Calculated properties

[PBE] InS, free-standing 2D crystal, -1.6% in-plane uniaxial strain perpendicular to the shortest lattice vector: ⟨d_NN⟩ = 2.535 Å, thickness t measured between outermost atomic centres = 5.203 Å, minimum first-shell coordination distance d_min of S = 2.535 Å, longest S–X distance (X = first-shell neighbor) = 2.544 Å, in-plane lateral strain = 0.485 %
[r2SCAN] wurtzite GaP (space group #186), uniaxially strained by +2.4% along [11-20]: strain energy = 5.273 meV/atom, σ_uniaxial (tensile > 0) = 3.426 GPa
[LDA] Sn4CGe3 (space group Amm2): mean density of states in a window of roughly ±0.2 eV centred on E_F = 0.126 states/eV per atom
[PET-MAD-S 1.6 (machine-learned potential)] W3Mo3B2P2 (space group Amm2), -1% biaxial strain in the (001) plane: volume per atom = 13 Å3/atom
[PBEsol] alpha-MgH2 (space group #136): lowest zone-centre optic mode frequency (negative when imaginary) = 181.2 cm^-1, mean electronic dielectric constant ε_∞ = 4.176, long-wavelength index of refraction (isotropic average) = 2.044, Δn (n_e − n_o) = 0.012; vs lab value: refractive index = 1.95 (at 589 nm, middle principal value)
[PBE+U] MgMn3O7 (space group R-3): total magnetic moment per atom = 0.8 μ_B/atom
[GW (G₀W₀@LDA)] h-BN (space group #194): theoretical VBM–CBM gap = 4.9 eV; vs lab value: band gap = 6.5 eV (hexagonal, approximate value)
[PBEsol] PbSnGe2 (space group #115), uniaxially strained by +0.75% along [100]: mean density of states in a window of roughly ±0.2 eV centred on E_F = 0.140 states/eV per atom
[HSE06] CrTaN2 (space group #123): total magnetic moment per atom = 0.7 μ_B/atom
[PBEsol] In2NAs (space group #156), with the lattice vectors of In2NP (remark: without LO-TO splitting): highest Γ-point phonon frequency = 505 cm^-1
[LAK] Bi2Mn3Cr3 (space group #187) (remark: doubtful): mean density of states in a window of roughly ±0.2 eV centred on E_F = 0.861 states/eV per atom, spin polarization near E_F = -26.34 %, largest on-site spin moment = 3.518 μB
[PBE] Ge2N2O (space group Cmc21): lowest zone-centre optic mode frequency (negative when imaginary) = 137.4 cm^-1